Simulation summary

At the hybrid DFT (HSE06) level, Cr substituting for Ge in CaB2GeO6 (R-3) (1 in 4) shows a ΔE_sub of -0.15 eV. At the PET-OMat-S (machine-learned potential) level, Zr2TiRh3 intermetallic (Immm, no. 71) shows a softest optical mode frequency at q = 0 (negative if unstable) of 82.69 cm-1. At the DFT (r2SCAN) level, Hf6InAl intermetallic (P4/mmm, no. 123) shows a lattice constant a of 4.367 Å and a lattice parameter c of 8.730 Å. According to DFT (PBEsol), Pt on the Li site (PtLi) in lithium manganese bromide (Li2MnBr4) (Cmmm, no. 65) (site fraction 1/8) has a ΔE_sub of 5.03 eV. At the DFT (PBEsol) level, Au4In4Sn3Bi intermetallic (Pm, no. 6) shows a volume of 24.5 A^3/atom. According to DFT (PBEsol), an isolated sheet of LiAlP2S6 has a lattice constant a of 6.751 Å, a b-axis lattice constant of 10.28 Å and a thickness d from the bottommost to the topmost atom of 2.989 Å. At the r2SCAN+SOC level, the (010) surface of Pd3Au4 (Immm) (3.9 Å film) (remark: doubtful: it includes the strain energy of another functional's geometry) shows a surface energy σ of 1.53 J m-2. According to r2SCAN+D3(BJ)-ATM, an isolated sheet of HfZrS2Te2 (P2/m, no. 10) (3 monolayers) has a cleavage energy Ecl of 0.29 J m-2. According to DFT (r2SCAN), Pb on the Nb site (PbNb) in niobium sulfide (NbS) (P3m1, no. 156) (site fraction 1/18) has a ΔE_sub of 3.93 eV. According to DFT (PBEsol), Ag on the Mg site (AgMg) in magnesium aluminum boride (MgAlB4) (P6/mmm, no. 191) (site fraction 1/4) has a density of states N(E) averaged over approximately EF ± 0.4 eV of 0.139 states/eV per atom. According to hybrid DFT (HSE06), Cd2Hg8S5Se5 (Cm) has a ΔEf of -0.37 eV atom⁻¹. At the SevenNet-0 (machine-learned potential) level, Ca2Y4AlGaO2 (I4/mmm, no. 139) shows a shear modulus (VRH average) of 37.91 GPa, a Young's modulus E in the Hill approximation of 98.61 GPa, a highest zone-center phonon frequency of the computed cell of 365.9 cm-1, an excess enthalpy over a mechanical mixture of P4/mmm CaY2AlO and P4/mmm CaY2GaO of -3.994 meV atom⁻¹, a Voigt-Reuss-Hill Poisson ratio ν_VRH of 0.300 and an isotropic aggregate VP of 5.477 km s⁻¹.